Simulation summary

Calculations on Ni$_3$CoCa$_8$ (Pm) with r2SCAN meta-GGA yield a mean distance from the Co site to its 2 nearest neighbours of 2.243 Å.